{"formula": "low-density a-InGaZnO4 (ρ = 5.53 g/cm³)", "case": "Ga atom (neighbours O at 1.82, 1.84, 1.85 and 1.99 Å; nearest metal Zn at 3.13 Å; 2.27 Å from the defect) at an O vacancy (charge +2; the missing O was bonded to 1 Ga and 2 Zn; nearest metals Zn at 2.2 Å, Ga at 2.3 Å, Zn at 2.5 Å, Zn at 3.1 Å and Ga at 3.7 Å)", "xc": "LAK ΔSCF on r²SCAN geometries", "remark": "not checked against measurements; a learned potential made the glass; without the cell's charged background, about 0.2 eV higher per unit of positive charge", "XPS chemical shift ΔE_b of the Ga 2p level relative to its mean in the defect-free film [eV]": 0.05}